Calculated properties

PBEsol on rescaled r2SCAN geometries run on tetragonal Ta2Si (I4/mcm), freestanding 0.84-nm-diameter nanowire oriented along the [110] direction, 30 atoms per repeat, as Ta20Si10 (remark: partly reconstructed from the ideal cut) finished: highest atom-resolved magnetic moment = 0.07 μB, lowest site magnetic moment (largest moment taken as positive) = -0.01 μB, net total of the atom-resolved magnetic moments (30-atom cell) = 0.28 μB
DFT-r2SCAN run on tetragonal Ti2N (P4_2/mnm), cleavage along the (101) plane, anti-rutile-type structure, cut between atomic planes 1.05 Å apart, with Ti outermost on both sides (remark: r2SCAN probably overstates the clean faces' magnetism) finished: largest local moment μ_max for a cleavage gap opened by 1.4 Å without relaxation = 0.35 μB, largest local moment μ_max for a cleavage gap opened by 1.9 Å without relaxation = 0.79 μB, largest local moment μ_max for a cleavage gap opened by 2.6 Å without relaxation = 0.87 μB, largest local moment μ_max for a cleavage gap opened by 3.6 Å without relaxation = 0.92 μB, largest magnetic moment on any atom after complete rigid separation = 0.95 μB
DFT-r2SCAN run on cubic ScAl (Pm-3m), freestanding 0.47-nm-diameter nanowire oriented along the [100] direction, 3 atoms per repeat, as Al2Sc (remark: the relaxation wasn't fully converged; magnetic here, unlike the bulk, perhaps spuriously) finished: highest atom-resolved magnetic moment = 0.34 μB, lowest site magnetic moment (largest moment taken as positive) = 0.01 μB, net total of the atom-resolved magnetic moments (3-atom cell) = 0.36 μB
RPBE on rescaled r2SCAN geometries run on cubic Rh (Fm-3m), suspended (110)-oriented film, 1.21 nm in thickness,, 9 atomic layers, with 9.8 N atoms/nm² adsorbed in an ordered layer on the top face (remark: functionals differ widely on its moments) finished: highest atom-resolved magnetic moment = 0.00 μB